DFT results

Compound & Theory & Remark & Hole barrier [eV] \\
\hline
LuW deposited on a-ZrO2 & r²SCAN with HSE06 band edges & a learned potential made the glass; doubtful & 4.37 \\
IrV deposited on a-ZrO2 & r²SCAN with HSE06 band edges & a learned potential made the glass; doubtful & 3.59 \\
a-Al0.9Ho0.1O1.5/GaN interface & r²SCAN with hybrid band edges & a learned potential made the glass; 4f levels left out & 1.51 \\
a-Al0.7B0.3N/GaN interface & r²SCAN with hybrid band edges & a learned potential made the glass & -0.141 \\
Ti3InN(100) [Pm-3m]/Bi2O2Te(103) [I4/mmm] contact & r²SCAN+rVV10 with HSE06 band edges & this method failed a lab check: a barrier's change between two metals on one substrate & 0.456 \\
a-Mg0.6Al0.4O1.2/GaN interface & r²SCAN with hybrid band edges & a learned potential made the glass & 1.86 \\
Al3Co on amorphous Al2O3 & r²SCAN with HSE06 band edges & a learned potential made the glass; doubtful & 4.66 \\
ZrNi3(10-10) [P6_3/mmc]/Bi2Se3(0001) [R-3m] contact & r²SCAN+rVV10 with HSE06 band edges & this method failed a lab check: a barrier's change between two metals on one substrate & 0.640 \\
W3Cr deposited on a-ZrO2 & r²SCAN with HSE06 band edges & a learned potential made the glass; doubtful & 3.88 \\
VZn deposited on a-SiO2 & r²SCAN with HSE06 band edges & a learned potential made the glass; doubtful & 5.30 \\
Zr3Nb deposited on a-HfO2 & r²SCAN with HSE06 band edges & a learned potential made the glass; doubtful & 4.31 \\
Bi3Nb deposited on a-SiO2 & r²SCAN with HSE06 band edges & a learned potential made the glass; doubtful & 5.18 \\
BiSc deposited on a-SiO2 & r²SCAN with HSE06 band edges & a learned potential made the glass; doubtful & 5.67 \\
P63/mmc ZrNi3(10-10) on Fm-3m PbSe(100), fit 3 & r²SCAN+rVV10 with HSE06 band edges & this method failed a lab check: a barrier's change between two metals on one substrate & 0.339 \\
InTa on amorphous Al2O3 & r²SCAN with HSE06 band edges & a learned potential made the glass; doubtful & 4.20 \\
Sb3Al deposited on a-ZrO2 & r²SCAN with HSE06 band edges & a learned potential made the glass; doubtful & 3.88 \\
Ta3Sc deposited on a-ZrO2 & r²SCAN with HSE06 band edges & a learned potential made the glass; doubtful & 4.16 \\
AgSr deposited on a-SiO2 & r²SCAN with HSE06 band edges & a learned potential made the glass; doubtful & 6.30 \\
CuHf on amorphous HfO2 & r²SCAN with HSE06 band edges & a learned potential made the glass; doubtful & 4.34 \\
IrMo deposited on a-ZrO2 & r²SCAN with HSE06 band edges & a learned potential made the glass; doubtful & 3.56 \\
Cu3Tc deposited on a-ZrO2 & r²SCAN with HSE06 band edges & a learned potential made the glass; doubtful & 3.81 \\
Sn3Pb deposited on a-SiO2 & r²SCAN with HSE06 band edges & a learned potential made the glass; doubtful & 5.12 \\
SbZr deposited on a-ZrO2 & r²SCAN with HSE06 band edges & a learned potential made the glass; doubtful & 4.05 \\
single-layer PbI2 contacted by Cd(0001) & r²SCAN+rVV10 with HSE06 band edges & this method failed a lab check: a barrier's change between two contacts, against spectra & 2.93 \\
Sr on amorphous ZrO2 & r²SCAN with HSE06 band edges & a learned potential made the glass; doubtful & 4.35 \\
MgSb deposited on a-SiO2 & r²SCAN with HSE06 band edges & a learned potential made the glass; doubtful & 5.62 \\
Ti3Ir deposited on a-HfO2 & r²SCAN with HSE06 band edges & a learned potential made the glass; doubtful & 4.33 \\
Cu3Ga deposited on a-HfO2 & r²SCAN with HSE06 band edges & a learned potential made the glass; doubtful & 3.85 \\
Al3Cu deposited on a-Al2O3 & r²SCAN with HSE06 band edges & a learned potential made the glass; doubtful & 4.78 \\
WTe2(001) [Pmn2_1]/Bi2Se3(0001) [R-3m] contact & r²SCAN+rVV10 with HSE06 band edges & this method failed a lab check: a barrier's change between two metals on one substrate & 0.844 \\
amorphous Si0.8Mg0.2O1.8 on GaN & r²SCAN with hybrid band edges & a learned potential made the glass & 1.80 \\
Pb3Sr deposited on a-HfO2 & r²SCAN with HSE06 band edges & a learned potential made the glass; doubtful & 4.43 \\